First-principles data

As measured, In2Ge2O7 (C2/m) has a band gap of 4.43 eV. thortveitite-type In2Ge2O7 was studied in HSE06@PBE, where its calculated band-gap energy equals 3.44 eV.